Simulation summary

Within HISS+SOC, the (100) facet of ordered Rb₀.₈K₀.₂F (space group I4/mmm, #139) (7.9 Å thick film) (remark: doubtful: it includes the strain energy of another functional's geometry) is found to have a surface energy of 0.34 J/m2.
Within vdW-DF-C09, the (100) facet of Ca₂PtO₄ (space group Pbam, #55) (11.4 Å thick film) (remark: doubtful: it includes the strain energy of another functional's geometry) is found to have a surface energy of 2.27 J/m2.
Within r2SCAN+D3(BJ), the (112̄0) facet of AcCuTeO₆ (space group P312, #149) (10.4 Å thick film) (remark: doubtful: it includes the strain energy of another functional's geometry) is found to have a surface energy of 1.44 J/m2.
The (110) facet of Ti₃Se₄ (space group C2/m, #12) (10.0 Å thick film) was studied in GGA-PBEsol, where its surface energy equals 0.88 J/m2.
The (010) facet of TiW (space group Cmme, #67) (9.1 Å thick film) was studied in r2SCAN meta-GGA, where its surface energy equals 2.59 J/m2.
Within HSE06 hybrid DFT, the (112̄0) facet of NaHS (space group R3m, #160) (15.5 Å thick film) is found to have a surface energy of 0.24 J/m2.
Within HSE06 hybrid DFT, the (110) facet of MgZr₄Rh₅ (space group P4/mmm, #123) (9.2 Å thick film) (remark: doubtful: it includes the strain energy of another functional's geometry) is found to have a surface energy of 1.46 J/m2.
The (100) facet of Mn₂Zr₂CGe₂ (space group I4/mmm, #139) (5.7 Å thick film) was studied in r2SCAN meta-GGA, where its surface energy equals 1.86 J/m2.
The (100) facet of SrPdIn₄ (space group P2₁/m, #11) (13.2 Å thick film) was studied in r2SCAN meta-GGA, where its surface energy equals 0.78 J/m2.
Within PET-OMAD-S (machine-learned potential), the (100) surface of Ta2Si (space group I4/mcm) (6.1 Å film) is found to have a surface energy of 3.29 J/m2.
The (001) facet of NaGaAs (space group C2/m, #12) (14.2 Å thick film) was studied in GGA-PBEsol, where its surface energy equals 0.23 J/m2.
Within GGA-PBEsol, the (110) facet of Nb₅In (space group P4/mmm, #123) (7.2 Å thick film) is found to have a surface energy of 2.16 J/m2.
Within r2SCAN meta-GGA, the (10-10) surface of Mn5Si (space group P-62m) (3.7 Å film) (remark: doubtful: the cell isn't fully relaxed) is found to have a surface energy of 1.03 J/m2.
The (101) facet of Ag₂In₂Sn (space group P4/mbm, #127) (9.1 Å thick film) was studied in r2SCAN+SOC (remark: doubtful: it includes the strain energy of another functional's geometry), where its surface energy equals 0.40 J/m2.
The (112̄0) facet of SrPtZn (space group P6₃/mmc, #194) (4.3 Å thick film) was studied in AM05, where its surface energy equals 1.18 J/m2.
Within DFT-LDA, the (101̄0) facet of YGa₃Al₂ (space group P3̄m1, #164) (3.9 Å thick film) (remark: doubtful: it includes the strain energy of another functional's geometry) is found to have a surface energy of 1.26 J/m2.
The (101̄0) facet of Be₃N₂ (space group P6₃/mmc, #194) (9.8 Å thick film) was studied in N12-SX (remark: doubtful: it includes the strain energy of another functional's geometry), where its surface energy equals 1.86 J/m2.
Within HSE06 hybrid DFT, the (100) facet of Hf₂Ti₄In₃ (space group C2/m, #12) (20.7 Å thick film) (remark: doubtful: it includes the strain energy of another functional's geometry) is found to have a surface energy of 1.74 J/m2.
The (110) facet of MoPt₂Ge₃ (space group Pmc2₁, #26) (10.1 Å thick film) was studied in WC (remark: doubtful: it includes the strain energy of another functional's geometry), where its surface energy equals 1.76 J/m2.
The (110) facet of Mo₂RuCu (space group P4mm, #99) (4.5 Å thick film) was studied in SOGGA (remark: doubtful: it includes the strain energy of another functional's geometry), where its surface energy equals 2.28 J/m2.
Within HSE06 hybrid DFT, the (100) facet of orthorhombic BiMnO₃ (5.6 Å thick film) (remark: doubtful: it includes the strain energy of another functional's geometry) is found to have a surface energy of 0.32 J/m2.
Within SevenNet-0 (machine-learned potential), the (010) surface of PbCdOCl2 (space group P21/c) (6.0 Å film) is found to have a surface energy of 0.12 J/m2.
The (100) facet of CsSrCl₃ (space group P4/mbm, #127) (7.8 Å thick film) was studied in HSE06 hybrid DFT, where its surface energy equals 0.21 J/m2.
Within GGA-PBEsol, the (110) facet of TaPd (space group P4/mmm, #123) (9.8 Å thick film) is found to have a surface energy of 2.63 J/m2.
The (100) surface of YNbN2 (space group Pnma) (8.4 Å film) was studied in r2SCAN meta-GGA, where its surface energy equals 2.57 J/m2.
Within r2SCAN meta-GGA, the (010) facet of MgZn₂Te₃ (space group Cc, #9) (13.2 Å thick film) is found to have a surface energy of 0.35 J/m2.
The (112̄0) facet of RbCrSe₂ (space group R3m, #160) (7.6 Å thick film) was studied in BLYP (remark: doubtful: it includes the strain energy of another functional's geometry), where its surface energy equals 0.21 J/m2.
The (010) facet of ordered Mg₀.₄Cd₀.₄Zn₀.₂S (space group Cm, #8) (6.0 Å thick film) was studied in r2SCAN+SOC (remark: doubtful: it includes the strain energy of another functional's geometry), where its surface energy equals 0.58 J/m2.
The (112̄0) facet of CuBiS₂ (space group R3̄m, #166) (8.3 Å thick film) was studied in r2SCAN+D4 (remark: doubtful: it includes the strain energy of another functional's geometry), where its surface energy equals 0.32 J/m2.
The (10-10) surface of KAg2 (space group P63/mmc) (9.9 Å film) was studied in r2SCAN meta-GGA, where its surface energy equals 0.33 J/m2.
The (010) facet of TaPd₆Cu₅ (space group Cmmm, #65) (5.9 Å thick film) was studied in GGA-PBEsol, where its surface energy equals 1.76 J/m2.
The (112̄0) facet of FrPbCO₃F (space group P6̄m2, #187) (13.5 Å thick film) was studied in HSE06 hybrid DFT (remark: doubtful: the cells may differ in a second way, such as a distortion that only some of them made, so their differences needn't come from the stated change), where its surface energy equals 0.15 J/m2.